Computed values

crystal, symmetry, case, method, remark, result, expt.
D019 GaFe3, -, under uniaxial strain of +1.6% in the [0001] direction, r²SCAN, -, DOS within ~0.2 eV of EF 0.566 states/eV per atom; spin polarisation of the electronic states near the Fermi level -34.50 %; largest on-site spin moment 2.633 Bohr magnetons; E_strain 2.680 meV atom⁻¹; uniaxial normal stress (compression negative) 4.198 GPa, "unstrained GaFe3 (Fm-3m): ordered moment = 2.18 μB (for Fe, 298 K, site D)"
orthorhombic HfBe, Cmcm, -, HSE, -, DOS within ~0.2 eV of EF 0.718 states/eV per atom; average vF 3.983 10⁵ m/s, -
tetragonal Al3RuMn2, P4/mmm, -, GGA-PBEsol, -, DOS within ~0.2 eV of EF 0.732 states/eV per atom; spin polarisation of the electronic states near the Fermi level -62.87 %; shear modulus (VRH average) 78.56 GPa; polycrystalline Young's modulus (Hill) 203.4 GPa; elastic stiffness constant C11 252.8 GPa; elastic stiffness constant C12 95.83 GPa, -
tetragonal Rh2NbHf3, P4/mmm, -, vdW-DF2, -, DOS within ~0.2 eV of EF 0.791 states/eV per atom, -
tetragonal In2Pd4La, I4/mmm, -, vdW-DF2, -, DOS within ~0.2 eV of EF 0.491 states/eV per atom, -
Ga2Se2Te, Immm, -, r2SCAN+SOC, doubtful, DOS within ~0.2 eV of EF 0.284 states/eV per atom, -
hexagonal AlLa, P6_3/mmc, at the lattice parameters of SrAl, LDA, -, DOS within ~0.2 eV of EF 1.623 states/eV per atom, -
tetragonal Pd3Sc2Ca, P4/mmm, -, r²SCAN, -, DOS within ~0.2 eV of EF 0.580 states/eV per atom, -